compound & space group & case & method & result & measured \\
\hline
TaNbSSe$_3$ & P3m1, #156 & +1.5% (0001) biaxial strain & PBE+D3(BJ) & lattice parameter a 3.445 Å; cell parameter along the c axis 24.15 Å; ρ$_{calc}$ 7.263 g/cm3; mean nearest-neighbour (NN) spacing 2.561 Å; smallest first-neighbour distance of sulfur 2.481 Å; maximum first-shell bond length around sulfur 2.484 Å & - \\
ZrTiO$_4$ & Cm, #8 & +3% (001) biaxial strain & PBEsol & lattice parameter a 13.04 Å; b-axis length 4.011 Å; cell parameter along the c axis 9.005 Å; ρ$_{calc}$ 4.121 g/cm3; mean nearest-neighbour (NN) spacing 1.910 Å; smallest first-neighbour distance of oxygen 1.761 Å & unstrained ZrTiO4 (orthorhombic, Pbcn): density = 5.15 g/cm³ (theoretical density from unit cell) \\
SrBaZr2O6 & Pmm2 & - & PBEsol & lattice parameter a 4.155 Å; b-axis length 8.303 Å; cell parameter along the c axis 4.173 Å; ρ$_{calc}$ 5.807 g/cm3; mean nearest-neighbour (NN) spacing 2.209 Å & - \\
Si$_2$GeSn & P$\bar{4}$m2, #115 & +1.2% (001) biaxial strain & LDA & lattice parameter a 4.096 Å; cell parameter along the c axis 5.691 Å; ρ$_{calc}$ 4.305 g/cm3; mean nearest-neighbour (NN) spacing 2.465 Å; smallest first-neighbour distance of tin 2.555 Å; maximum first-shell bond length around tin 2.555 Å & - \\
IrPtNi$_2$Si$_4$ & Pm, #6 & +1% uniaxial deformation along [001] & r2SCAN & lattice parameter a 5.282 Å; b-axis length 3.464 Å; cell parameter along the c axis 5.893 Å; ρ$_{calc}$ 9.504 g/cm3; mean nearest-neighbour (NN) spacing 2.353 Å; smallest first-neighbour distance of iridium 2.326 Å & - \\
SmCr4Cd8 & I4/mmm & - & PBE & lattice parameter a 10.11 Å; cell parameter along the c axis 5.281 Å & - \\
Li$_2$TlVO$_4$ & P2/c, #13 & - & PBE+U & lattice parameter a 5.227 Å; b-axis length 6.640 Å; cell parameter along the c axis 5.383 Å; β (conventional cell) 107.8 degrees & - \\
GaAlP$_2$ & P$\bar{4}$m2, #115 & under 3 GPa & r2SCAN & lattice parameter a 3.826 Å; cell parameter along the c axis 5.405 Å; ρ$_{calc}$ 3.329 g/cm3; mean nearest-neighbour (NN) spacing 2.342 Å; smallest first-neighbour distance of phosphorus 2.342 Å; maximum first-shell bond length around phosphorus 2.342 Å & - \\
SrAg4AsSb & R3m & - & PBEsol & lattice parameter a 4.598 Å; cell parameter along the c axis 24.47 Å; ρ$_{calc}$ 7.957 g/cm3; mean nearest-neighbour (NN) spacing 2.785 Å; smallest first-neighbour distance of arsenic 2.662 Å; maximum first-shell bond length around arsenic 2.706 Å & - \\
GdFe$_2$SiC & Cmcm, #63 & - & PBE+U & lattice parameter a 3.807 Å; b-axis length 10.44 Å; cell parameter along the c axis 6.754 Å & - \\
AgCu$_{11}$Al$_4$ & P$\bar{4}$m2, #115 & - & PBE & lattice parameter a 3.689 Å; cell parameter along the c axis 15.29 Å; ρ$_{calc}$ 7.302 g/cm3; mean nearest-neighbour (NN) spacing 2.609 Å; smallest first-neighbour distance of copper 2.609 Å; maximum first-shell bond length around copper 2.755 Å & - \\
CrMnO$_4$ & P2$_1$/m, #11 & +0.8% uniaxial deformation along [001] & PBEsol & lattice parameter a 4.593 Å; b-axis length 2.868 Å; cell parameter along the c axis 9.190 Å; ρ$_{calc}$ 4.691 g/cm3; mean nearest-neighbour (NN) spacing 1.881 Å; smallest first-neighbour distance of oxygen 1.873 Å & - \\
GeSi$_4$C$_5$ & Imm2, #44 & under 4 GPa & PBEsol & lattice parameter a 3.093 Å; b-axis length 15.47 Å; cell parameter along the c axis 4.371 Å; ρ$_{calc}$ 3.892 g/cm3; mean nearest-neighbour (NN) spacing 1.880 Å; average Ge-site bond length (4 nearest neighbors) 1.951 Å & - \\
In5As3Sb2 & I-4m2 & -2.4% biaxial strain in the (001) plane & PBEsol & lattice parameter a 4.334 Å; cell parameter along the c axis 31.99 Å; ρ$_{calc}$ 5.761 g/cm3; mean nearest-neighbour (NN) spacing 2.681 Å; smallest first-neighbour distance of antimony 2.771 Å; maximum first-shell bond length around antimony 2.774 Å & - \\
Ni3Sn2Sb2 & Cm & -2.4% biaxial strain in the (001) plane & PBEsol & lattice parameter a 11.83 Å; b-axis length 3.934 Å; cell parameter along the c axis 5.371 Å; ρ$_{calc}$ 8.979 g/cm3; mean nearest-neighbour (NN) spacing 2.534 Å; smallest first-neighbour distance of nickel 2.465 Å & - \\
TaNb3O8 & Pmmm & - & PBE & lattice parameter a 2.915 Å; b-axis length 7.021 Å; cell parameter along the c axis 7.026 Å; ρ$_{calc}$ 6.785 g/cm3; mean nearest-neighbour (NN) spacing 2.028 Å & - \\
Co$_2$NiPt$_2$CuAl$_6$ & Pmm2, #25 & +2.4% uniaxial deformation along [001] & PBEsol & lattice parameter a 3.048 Å; b-axis length 4.070 Å; cell parameter along the c axis 12.42 Å; ρ$_{calc}$ 8.535 g/cm3; mean nearest-neighbour (NN) spacing 2.511 Å; smallest first-neighbour distance of cobalt 2.461 Å & - \\
RbScTi2O6 & I-42m & at 5 GPa & r2SCAN & lattice parameter a 5.324 Å; cell parameter along the c axis 7.820 Å; ρ$_{calc}$ 4.826 g/cm3; mean nearest-neighbour (NN) spacing 2.051 Å; smallest first-neighbour distance of oxygen 1.955 Å; maximum first-shell bond length around oxygen 2.143 Å & - \\
AuIn & P4/mmm, #123 & - & PBE & lattice parameter a 3.781 Å; cell parameter along the c axis 2.980 Å; ρ$_{calc}$ 12.15 g/cm3; mean nearest-neighbour (NN) spacing 2.980 Å; smallest first-neighbour distance of indium 2.980 Å; maximum first-shell bond length around indium 3.061 Å & - \\
BiTe & Fm-3m & - & PBEsol & lattice parameter a 6.391 Å; ρ$_{calc}$ 8.565 g/cm3; mean nearest-neighbour (NN) spacing 3.195 Å & a = 6.47 Å (halite, 298 K); BiTe (tsumoite, P-3m1): density = 8.23 g/cm³ \\
WMoO$_6$ & P4mm, #99 & - & PBEsol & lattice parameter a 5.304 Å; cell parameter along the c axis 3.963 Å; ρ$_{calc}$ 5.596 g/cm3; mean nearest-neighbour (NN) spacing 1.817 Å; maximum first-shell bond length around oxygen 1.900 Å & - \\
V$_2$CO & R$\bar{3}$m, #166 & - & PBEsol & lattice parameter a 2.925 Å; cell parameter along the c axis 14.59 Å; ρ$_{calc}$ 5.986 g/cm3; mean nearest-neighbour (NN) spacing 2.033 Å; smallest first-neighbour distance of vanadium 1.980 Å; maximum first-shell bond length around vanadium 2.192 Å & - \\
ZnGeN$_2$ & P$\bar{6}$m2, #187 & under 6 GPa & PBE+D3(BJ) & lattice parameter a 3.220 Å; cell parameter along the c axis 5.370 Å; ρ$_{calc}$ 5.718 g/cm3; mean nearest-neighbour (NN) spacing 1.859 Å; smallest first-neighbour distance of nitrogen 1.859 Å; maximum first-shell bond length around nitrogen 1.859 Å & - \\
RbAsF$_6$ & R$\bar{3}$, #148 & - & PBE & lattice parameter a 5.663 Å; ρ$_{calc}$ 3.165 g/cm3; mean nearest-neighbour (NN) spacing 1.926 Å; smallest first-neighbour distance of fluorine 1.776 Å; maximum first-shell bond length around fluorine 1.776 Å & - \\
CdHgSe$_2$ & R3m, #160 & -3% (0001) biaxial strain & r2SCAN & lattice parameter a 4.233 Å; cell parameter along the c axis 21.92 Å; ρ$_{calc}$ 6.899 g/cm3; mean nearest-neighbour (NN) spacing 2.639 Å; smallest first-neighbour distance of selenium 2.631 Å; maximum first-shell bond length around selenium 2.654 Å & - \\
WNbS$_2$Se$_2$ & P3m1, #156 & +1.5% (0001) biaxial strain & PBE+D3(BJ) & lattice parameter a 3.336 Å; cell parameter along the c axis 12.29 Å; ρ$_{calc}$ 6.995 g/cm3; mean nearest-neighbour (NN) spacing 2.488 Å; smallest first-neighbour distance of sulfur 2.437 Å; maximum first-shell bond length around sulfur 2.454 Å & - \\
SnSi$_3$C$_4$ & Amm2, #38 & +1.6% uniaxial deformation along [100] & PBEsol & lattice parameter a 3.251 Å; b-axis length 6.421 Å; cell parameter along the c axis 9.016 Å; ρ$_{calc}$ 4.430 g/cm3; mean nearest-neighbour (NN) spacing 1.918 Å; smallest first-neighbour distance of tin 2.080 Å & - \\
SrSc$_2$HfO$_6$ & R32, #155 & - & PBEsol & lattice parameter a 5.608 Å; cell parameter along the c axis 13.69 Å; ρ$_{calc}$ 6.040 g/cm3; mean nearest-neighbour (NN) spacing 2.036 Å & - \\
InGa$_3$Al$_2$N$_6$ & Cm, #8 & - & r2SCAN & lattice parameter a 11.85 Å; b-axis length 3.208 Å; cell parameter along the c axis 7.644 Å; ρ$_{calc}$ 5.468 g/cm3; mean nearest-neighbour (NN) spacing 1.932 Å; β (conventional cell) 105.0 degrees & - \\
TaWS$_4$ & P$\bar{6}$m2, #187 & +1.5% (0001) biaxial strain & r2SCAN+D3(BJ) & lattice parameter a 3.294 Å; cell parameter along the c axis 12.24 Å; ρ$_{calc}$ 7.118 g/cm3; mean nearest-neighbour (NN) spacing 2.447 Å; smallest first-neighbour distance of sulfur 2.433 Å; maximum first-shell bond length around sulfur 2.460 Å & - \\
Zr$_4$In$_2$BO & P$\bar{3}$m1, #164 & - & PBEsol & lattice parameter a 3.392 Å; cell parameter along the c axis 14.58 Å; ρ$_{calc}$ 7.104 g/cm3; mean nearest-neighbour (NN) spacing 2.501 Å; smallest first-neighbour distance of indium 3.087 Å; maximum first-shell bond length around indium 3.392 Å & - \\
MnTe & Cmc2$_1$, #36 & +1.5% uniaxial deformation along [010] & PBEsol & lattice parameter a 4.357 Å; b-axis length 7.488 Å; cell parameter along the c axis 7.149 Å; ρ$_{calc}$ 5.198 g/cm3; mean nearest-neighbour (NN) spacing 2.660 Å; smallest first-neighbour distance of tellurium 2.660 Å & unstrained MnTe (hexagonal, P63/mmc): density = 6 g/cm³ (298 K) \\